DFT results

scalar-relativistic Hartree-Fock run on Sn + Au system (two neutral atoms in free space), lowest electronic state found, relative to the separate atoms (remark: not checked against measurements) finished: pair interaction energy at an interatomic distance of 0.4 Å = 8590.3 eV, pair interaction energy at an interatomic distance of 0.45 Å = 5991.4 eV, pair interaction energy at an interatomic distance of 0.5 Å = 4326.3 eV, pair interaction energy at an interatomic distance of 0.6 Å = 2421.0 eV, pair interaction energy at an interatomic distance of 0.7 Å = 1402.1 eV, pair interaction energy at an interatomic distance of 0.8 Å = 834.5 eV
scalar-relativistic PBE0 run on Ca + Os system (two neutral atoms in free space), lowest electronic state found, relative to the separate atoms (remark: not checked against measurements; lacks spin-orbit coupling, which matters here) finished: pair interaction energy at an interatomic distance of 1 Å = 136.0 eV, pair interaction energy at an interatomic distance of 1.1 Å = 83.80 eV, pair interaction energy at an interatomic distance of 1.2 Å = 51.57 eV, pair interaction energy at an interatomic distance of 1.3 Å = 31.21 eV, pair interaction energy at an interatomic distance of 1.4 Å = 18.36 eV, pair interaction energy at an interatomic distance of 1.5 Å = 10.43 eV
scalar-relativistic Hartree-Fock run on Rb + Pt system (two neutral atoms in free space), lowest electronic state found, relative to the separate atoms (remark: not checked against measurements) finished: pair interaction energy at an interatomic distance of 0.8 Å = 630.9 eV, pair interaction energy at an interatomic distance of 0.9 Å = 386.9 eV, pair interaction energy at an interatomic distance of 1 Å = 239.5 eV
scalar-relativistic r2SCAN run on an isolated pair of neutral Co and Nb atoms, lowest electronic state found, relative to the separate atoms (remark: not checked against measurements) finished: pair interaction energy at an interatomic distance of 0.25 Å = 11208.9 eV, pair interaction energy at an interatomic distance of 0.3 Å = 7264.3 eV, pair interaction energy at an interatomic distance of 0.35 Å = 4846.0 eV, pair interaction energy at an interatomic distance of 0.4 Å = 3376.7 eV, pair interaction energy at an interatomic distance of 0.45 Å = 2410.8 eV, pair interaction energy at an interatomic distance of 0.5 Å = 1758.7 eV
scalar-relativistic LDA run on Ne + As system (two neutral atoms in free space), lowest electronic state found, relative to the separate atoms (remark: not checked against measurements) finished: pair interaction energy at an interatomic distance of 1.6 Å = 4.102 eV, pair interaction energy at an interatomic distance of 1.8 Å = 2.395 eV, pair interaction energy at an interatomic distance of 2 Å = 1.402 eV, pair interaction energy at an interatomic distance of 2.2 Å = 0.673 eV, pair interaction energy at an interatomic distance of 2.4 Å = 0.297 eV, pair interaction energy at an interatomic distance of 2.6 Å = 0.111 eV
scalar-relativistic r2SCAN run on Pt + Hg system (two neutral atoms in free space), lowest electronic state found, relative to the separate atoms (remark: not checked against measurements; lacks spin-orbit coupling, which matters here) finished: pair interaction energy at an interatomic distance of 1.2 Å = 150.0 eV, pair interaction energy at an interatomic distance of 1.3 Å = 97.43 eV, pair interaction energy at an interatomic distance of 1.4 Å = 62.79 eV, pair interaction energy at an interatomic distance of 1.5 Å = 40.18 eV, pair interaction energy at an interatomic distance of 1.6 Å = 25.36 eV, pair interaction energy at an interatomic distance of 1.8 Å = 9.262 eV
scalar-relativistic LDA run on Ca + Cu system (two neutral atoms in free space), lowest electronic state found, relative to the separate atoms (remark: not checked against measurements) finished: pair interaction energy at an interatomic distance of 1.8 Å = 0.313 eV, pair interaction energy at an interatomic distance of 2 Å = -1.107 eV, pair interaction energy at an interatomic distance of 2.2 Å = -1.787 eV
scalar-relativistic Hartree-Fock run on an isolated pair of neutral Br and Te atoms, lowest electronic state found, relative to the separate atoms (remark: not checked against measurements) finished: pair interaction energy at an interatomic distance of 2.2 Å = -0.230 eV, pair interaction energy at an interatomic distance of 2.4 Å = -0.951 eV
scalar-relativistic PBE0 run on O + Ar system (two neutral atoms in free space), lowest electronic state found, relative to the separate atoms (remark: not checked against measurements) finished: pair interaction energy at an interatomic distance of 0.35 Å = 957.0 eV, pair interaction energy at an interatomic distance of 0.4 Å = 693.0 eV, pair interaction energy at an interatomic distance of 0.45 Å = 520.2 eV, pair interaction energy at an interatomic distance of 0.5 Å = 399.9 eV, pair interaction energy at an interatomic distance of 0.6 Å = 234.1 eV, pair interaction energy at an interatomic distance of 0.7 Å = 131.6 eV
scalar-relativistic r2SCAN run on Ar + In system (two neutral atoms in free space), lowest electronic state found, relative to the separate atoms (remark: not checked against measurements) finished: pair interaction energy at an interatomic distance of 0.6 Å = 939.6 eV, pair interaction energy at an interatomic distance of 0.7 Å = 556.2 eV, pair interaction energy at an interatomic distance of 0.8 Å = 336.6 eV, pair interaction energy at an interatomic distance of 0.9 Å = 213.5 eV, pair interaction energy at an interatomic distance of 1 Å = 141.3 eV, pair interaction energy at an interatomic distance of 1.1 Å = 96.29 eV
scalar-relativistic r2SCAN run on isolated neutral Rh–Rh atom pair, lowest electronic state found, relative to the separate atoms (remark: not checked against measurements) finished: pair interaction energy at an interatomic distance of 1.4 Å = 25.35 eV, pair interaction energy at an interatomic distance of 1.5 Å = 14.17 eV, pair interaction energy at an interatomic distance of 1.6 Å = 7.071 eV, pair interaction energy at an interatomic distance of 1.8 Å = 0.316 eV, pair interaction energy at an interatomic distance of 2 Å = -1.970 eV, pair interaction energy at an interatomic distance of 2.2 Å = -2.475 eV
scalar-relativistic LDA run on C + Zn system (two neutral atoms in free space), lowest electronic state found, relative to the separate atoms (remark: not checked against measurements) finished: pair interaction energy at an interatomic distance of 1.5 Å = -0.176 eV, pair interaction energy at an interatomic distance of 1.6 Å = -1.158 eV, pair interaction energy at an interatomic distance of 1.8 Å = -1.918 eV
scalar-relativistic r2SCAN run on Fe + Tl system (two neutral atoms in free space), lowest electronic state found, relative to the separate atoms (remark: not checked against measurements) finished: pair interaction energy at an interatomic distance of 0.8 Å = 460.6 eV, pair interaction energy at an interatomic distance of 0.9 Å = 284.3 eV
scalar-relativistic CCSD(T) run on O + V system (two neutral atoms in free space), lowest electronic state found, relative to the separate atoms (remark: not checked against measurements) finished: pair interaction energy at an interatomic distance of 0.125 Å = 9194.4 eV, pair interaction energy at an interatomic distance of 0.15 Å = 6717.5 eV, pair interaction energy at an interatomic distance of 0.2 Å = 3871.1 eV, pair interaction energy at an interatomic distance of 0.25 Å = 2401.2 eV, pair interaction energy at an interatomic distance of 0.3 Å = 1586.9 eV, pair interaction energy at an interatomic distance of 0.35 Å = 1107.0 eV
scalar-relativistic r2SCAN run on Be + Hf system (two neutral atoms in free space), lowest electronic state found, relative to the separate atoms (remark: not checked against measurements; lacks spin-orbit coupling, which matters here) finished: pair interaction energy at an interatomic distance of 2.2 Å = -0.873 eV
scalar-relativistic CCSD(T) run on an isolated pair of neutral V and Nb atoms, lowest electronic state found, relative to the separate atoms (remark: not checked against measurements) finished: pair interaction energy at an interatomic distance of 0.9 Å = 170.7 eV, pair interaction energy at an interatomic distance of 1 Å = 99.25 eV, pair interaction energy at an interatomic distance of 1.1 Å = 57.60 eV, pair interaction energy at an interatomic distance of 1.2 Å = 32.39 eV, pair interaction energy at an interatomic distance of 1.3 Å = 16.88 eV, pair interaction energy at an interatomic distance of 1.4 Å = 7.523 eV
scalar-relativistic Hartree-Fock run on O + Ir system (two neutral atoms in free space), lowest electronic state found, relative to the separate atoms (remark: not checked against measurements; lacks spin-orbit coupling, which matters here) finished: pair interaction energy at an interatomic distance of 0.8 Å = 152.8 eV, pair interaction energy at an interatomic distance of 0.9 Å = 87.22 eV, pair interaction energy at an interatomic distance of 1 Å = 50.11 eV, pair interaction energy at an interatomic distance of 1.1 Å = 28.28 eV, pair interaction energy at an interatomic distance of 1.2 Å = 15.16 eV, pair interaction energy at an interatomic distance of 1.3 Å = 7.473 eV
scalar-relativistic MP2 run on Xe + Hg system (two neutral atoms in free space), lowest electronic state found, relative to the separate atoms (remark: not checked against measurements) finished: pair interaction energy at an interatomic distance of 1.6 Å = 33.55 eV, pair interaction energy at an interatomic distance of 1.8 Å = 16.66 eV, pair interaction energy at an interatomic distance of 2 Å = 8.629 eV, pair interaction energy at an interatomic distance of 2.2 Å = 4.633 eV, pair interaction energy at an interatomic distance of 2.4 Å = 2.538 eV, pair interaction energy at an interatomic distance of 2.6 Å = 1.383 eV
scalar-relativistic CCSD(T) run on H + Ir system (two neutral atoms in free space), lowest electronic state found, relative to the separate atoms (remark: not checked against measurements) finished: pair interaction energy at an interatomic distance of 0.07 Å = 8346.0 eV, pair interaction energy at an interatomic distance of 0.1 Å = 4749.6 eV, pair interaction energy at an interatomic distance of 0.125 Å = 3247.4 eV, pair interaction energy at an interatomic distance of 0.15 Å = 2320.3 eV, pair interaction energy at an interatomic distance of 0.2 Å = 1286.6 eV, pair interaction energy at an interatomic distance of 0.25 Å = 782.3 eV
scalar-relativistic CCSD(T) run on an isolated pair of neutral Sn and Re atoms, lowest electronic state found, relative to the separate atoms (remark: not checked against measurements; lacks spin-orbit coupling, which matters here) finished: pair interaction energy at an interatomic distance of 1.1 Å = 189.4 eV, pair interaction energy at an interatomic distance of 1.2 Å = 124.3 eV, pair interaction energy at an interatomic distance of 1.3 Å = 82.08 eV, pair interaction energy at an interatomic distance of 1.4 Å = 54.53 eV, pair interaction energy at an interatomic distance of 1.5 Å = 36.02 eV, pair interaction energy at an interatomic distance of 1.6 Å = 23.62 eV
scalar-relativistic ωB97M-V run on an isolated pair of neutral Kr and Hg atoms, lowest electronic state found, relative to the separate atoms (remark: not checked against measurements) finished: pair interaction energy at an interatomic distance of 1.4 Å = 48.71 eV, pair interaction energy at an interatomic distance of 1.5 Å = 33.56 eV, pair interaction energy at an interatomic distance of 1.6 Å = 23.37 eV, pair interaction energy at an interatomic distance of 1.8 Å = 11.71 eV, pair interaction energy at an interatomic distance of 2 Å = 6.112 eV, pair interaction energy at an interatomic distance of 2.2 Å = 3.286 eV
scalar-relativistic r2SCAN run on N + Cd system (two neutral atoms in free space), lowest electronic state found, relative to the separate atoms (remark: not checked against measurements) finished: pair interaction energy at an interatomic distance of 0.15 Å = 10999.6 eV, pair interaction energy at an interatomic distance of 0.2 Å = 6428.1 eV, pair interaction energy at an interatomic distance of 0.25 Å = 4005.7 eV, pair interaction energy at an interatomic distance of 0.3 Å = 2617.7 eV, pair interaction energy at an interatomic distance of 0.35 Å = 1793.8 eV, pair interaction energy at an interatomic distance of 0.4 Å = 1282.5 eV
scalar-relativistic LDA run on an isolated pair of neutral N and S atoms, lowest electronic state found, relative to the separate atoms (remark: not checked against measurements) finished: pair interaction energy at an interatomic distance of 0.35 Å = 780.5 eV, pair interaction energy at an interatomic distance of 0.4 Å = 552.9 eV, pair interaction energy at an interatomic distance of 0.45 Å = 404.0 eV, pair interaction energy at an interatomic distance of 0.5 Å = 304.0 eV, pair interaction energy at an interatomic distance of 0.6 Å = 185.4 eV, pair interaction energy at an interatomic distance of 0.7 Å = 115.2 eV
scalar-relativistic MP2 run on an isolated pair of neutral Ne and Y atoms, lowest electronic state found, relative to the separate atoms (remark: not checked against measurements) finished: pair interaction energy at an interatomic distance of 0.3 Å = 3079.3 eV, pair interaction energy at an interatomic distance of 0.35 Å = 2097.8 eV, pair interaction energy at an interatomic distance of 0.4 Å = 1485.8 eV, pair interaction energy at an interatomic distance of 0.45 Å = 1089.3 eV, pair interaction energy at an interatomic distance of 0.5 Å = 818.9 eV, pair interaction energy at an interatomic distance of 0.6 Å = 472.4 eV